First-principles data

gas-phase electron-impact dissociative ionization SbI + e⁻ → I⁺ + Sb + 2e⁻ by ωB97M-V//ωB97X-D3(BJ) (remark: not checked against measurements) → 0 K thermochemical limit for the reaction 12.33 eV
hydrogen interstitial (H_i) in a-InGaZnO4 quenched at a rate of 270 K/ps, realization no. 1 of the 168-atom cell by r2SCAN + transition-state theory (remark: a learned potential made the glass; the activation energy is too high, to judge by measurements) → log10 diffusion coefficient (cm²/s) of the defect with charge +1 at T = 100 °C -19.0, log10 diffusion coefficient (cm²/s) of the defect with charge +1 at T = 200 °C -15.1, log10 diffusion coefficient (cm²/s) of the defect with charge +1 at T = 300 °C -12.5, log10 diffusion coefficient (cm²/s) of the defect with charge +1 at T = 400 °C -10.7
the reaction NH3* + Cl* → NH2* + HCl* on Mo/N-terminated β-Mo2N(001) by optB88-vdW//rev-vdW-DF2 (remark: the same calculation in rev-vdW-DF2 missed its lab check; the program warned about an electronic state; the top lies below the separated reactants or products) → reaction barrier referenced to the separately adsorbed reactants 1.74 eV
carbon (space group Fd-3m), under uniaxial compression along [110], all other stress components relaxed by DFT (r2SCAN) → lateral strain ε_lat normal to the plane containing the load axis and [001] at 0.8% longitudinal compressive strain 0.0 %, lateral strain ε_lat normal to the plane containing the load axis and [001] at 2% longitudinal compressive strain 0.0 %, lateral strain ε_lat normal to the plane containing the load axis and [001] at 4% longitudinal compressive strain 0.0 %, lateral strain ε_lat normal to the plane containing the load axis and [001] at 6% longitudinal compressive strain 0.0 %, lateral strain ε_lat normal to the plane containing the load axis and [001] at 8% longitudinal compressive strain 0.0 %, lateral strain ε_lat normal to the plane containing the load axis and [001] at 10% longitudinal compressive strain 0.0 %
reaction MoCl4* + Si* → MoCl3* + SiCl* on Si-terminated hexagonal MoSi2(10-11) by optB88-vdW//rev-vdW-DF2 (remark: the same calculation in rev-vdW-DF2 missed its lab check; the surface itself rearranges) → reaction barrier referenced to the separately adsorbed reactants 0.33 eV
layered hexagonal (held flat) AlN with Si on 12.5% of the cation sites and compensating vacancies on 4.17% of the cation sites, stress-free, one quasi-random Al40Si6N48 cell by DFT (PBEsol) (remark: not checked against measurements) → a-axis lattice constant 3.275 Å, c 4.138 Å
amorphous indium gallium zinc oxide with an atomic ratio of In:Ga:Zn = 2:2:1, O atom (bonded to 1 In, 2 Ga and 1 Zn; 2.36 Å from the defect) at interstitial H (charge +1; as a hydroxyl; nearest metals Ga at 2.4 Å, Zn at 2.5 Å, Ga at 2.5 Å, Ga at 2.8 Å and In at 2.9 Å) by LAK on r2SCAN geometries (remark: such values missed their lab check; a learned potential made the glass; includes a lasting rearrangement of the glass) → ¹⁷O quadrupole coupling constant (C_Q) 3.81 MHz
methylated amorphous SiO2 with 2.8 Si-CH3/nm² and 1.4 OH/nm² (model of SiOCH), reaction OH* + PhPO3H2 → C6H6O3P* + H2O (PhPO3H2 = phenylphosphonic acid), cell footprint 1.45 nm² by ωB97M-V//r2SCAN+rVV10 (remark: r2SCAN+rVV10 missed its lab check on barriers; one patch of a glass that a learned potential made; the slab may have a lower form) → activation energy E_a referenced to the adsorbed state 2.04 eV, E_TS relative to the separated reactants 0.58 eV
Si-Ge bond breaking by F⁻(aq) in SiGe modeled as a SiH(GeH3)(OH)-GeH3 cluster, extra explicit waters: 3, etchant: 1 M, mechanism: associative by ωB97M-V/SMD//B3LYP-D4 (remark: this method missed its lab check; the change with temperature is unreliable; ωB97M-V's barriers for Ge and SiGe are far above those from measured etch rates) → free energy of activation ΔG_act (80 °C, max. rise from reactants or any prior minimum) 48.0 kJ mol⁻¹, base-10 logarithm of the per-bond Eyring rate in s⁻¹ at 80 °C and an etchant concentration of 1 mol L⁻¹ 5.8
a 4-atom Ti cluster on monolayer MoS2, unreacted with the surface by rev-vdW-DF2 (remark: the same calculation in r2SCAN+rVV10 missed its lab check; rests on an intact structure that is metastable against reacting with the surface) → energy of the heaped or upright form less the flat-lying form 0.19 eV
zinc-blende InP (space group F-43m), interstitial In, charge +2, spin 1/2, about Td symmetry, nucleus: P with 4 In at 2.55 Å, 10.55 Å from the atom with the most spin, mean of 12 alike by hybrid DFT (HSE06) (remark: the isotropic part lacks core polarization) → ³¹P isotropic hyperfine interaction a_iso 7.12 MHz, ³¹P anisotropic hyperfine coupling constant b (A∥ = a + 2b) 0.88 MHz
the gas-phase dissociative ionization e⁻ + SnHMe3 → SnMe3⁺ + H + 2 e⁻ by PBE0-D3(BJ)//ωB97X-D3(BJ) (remark: not checked against measurements) → 0 K thermochemical limit for the reaction 9.42 eV
Al(CH3)Cl2 adsorbed on Mo(111) by detailed balance with unit sticking on optB88-vdW//rev-vdW-DF2 (remark: the same calculation in rev-vdW-DF2 missed its lab check on binding energies) → log10(k_des/s⁻¹) at 200 °C -18.0, log10(k_des/s⁻¹) at 300 °C -11.8, log10(k_des/s⁻¹) at 400 °C -7.4
TaI5 adsorbed on hydroxylated α-Al2O3(0001), with 15.3 bridging OH per nm², coverage 0.73 per nm², intact by rev-vdW-DF2//r2SCAN+rVV10 (remark: not checked against measurements; a bond of the surface opens) → electronic adsorption energy ΔE_ads, exothermic negative -1.40 eV
amorphous Ta2O5 with 4.7 OH/nm², reaction Ru(tmm)(CO)3 → Ru(tmm)(CO)2* + CO (Ru(tmm)(CO)3 = tricarbonyl(trimethylenemethane)ruthenium) at a full inhibitor layer of acetylacetone (enol) (bound by Hacac + OH* → C5H7O2* + H2O; 3.1 per nm²), cell footprint 1.27 nm² by rev-vdW-DF2//r2SCAN+rVV10 (remark: not checked against measurements; one patch of a glass that a learned potential made; the slab has a lower form) → reaction energy from the separated reactants to the adsorbed products 0.95 eV, net reaction energy with reactants and products at infinite separation 1.01 eV
gas-phase ion-pair formation e⁻ + n-C6H14 → nPr⁺ (rearranged) + nPr⁻ + e⁻, parent molecule: hexane by CCSD(T)//ωB97X-D3(BJ) (remark: not checked against measurements) → 0 K thermochemical limit for the reaction 11.05 eV